Computed values

Task: estimate the r²SCAN, harmonic result for LiBeGe (P4/nmm) (element: Ge).
Answer: square root of the one-axis MSD of germanium atoms at 298 K calculated with the r²SCAN functional 0.110 Å

Task: estimate the r²SCAN, harmonic result for MgZrGe (Pnma) (element: Ge).
Answer: square root of the one-axis MSD of germanium atoms at 298 K calculated with the r²SCAN functional 0.076 Å